LaMn4O(BO3)3 [Cm]; r2SCAN+U; avg. Bader charge (La): 2.16 e; avg. Bader charge (Mn): 1.56 e; avg. Bader charge (B): 2.40 e; avg. Bader charge (O): -1.56 e
Ba-Zn-Sn compound Ba2Zn5Sn [#63]; r²SCAN; avg. Bader charge (Ba): 1.18 e; avg. Bader charge (Zn): -0.28 e; avg. Bader charge (Sn): -0.99 e
iron aluminum silicide Fe4Al3Si [#123]; r²SCAN; avg. Bader charge (Fe): -1.22 e; avg. Bader charge (Al): 1.48 e; avg. Bader charge (Si): 0.43 e
Sr2Sb2Se5 [#46]; r2SCAN+rVV10; avg. Bader charge (Sr): 1.54 e; avg. Bader charge (Sb): 0.97 e; avg. Bader charge (Se): -1.00 e
WLa2Te6O18 [#158]; r2SCAN+rVV10; avg. Bader charge (La): 2.30 e; avg. Bader charge (W): 2.97 e; avg. Bader charge (Te): 2.43 e; avg. Bader charge (O): -1.23 e
GaLiSi2O6 [#15]; r²SCAN; avg. Bader charge (Li): 0.92 e; avg. Bader charge (Ga): 2.07 e; avg. Bader charge (Si): 3.34 e; avg. Bader charge (O): -1.61 e
C14H12CuN8S2 [#15]; r2SCAN+rVV10; avg. Bader charge (Cu): 1.20 e; avg. Bader charge (C): 0.42 e; avg. Bader charge (N): -1.08 e; avg. Bader charge (H): 0.10 e; avg. Bader charge (S): 0.20 e
strontium palladium platinum germanide Sr2PdPt4Ge3 [#115]; r²SCAN; avg. Bader charge (Sr): 1.44 e; avg. Bader charge (Pd): -0.24 e; avg. Bader charge (Pt): -0.92 e; avg. Bader charge (Ge): 0.35 e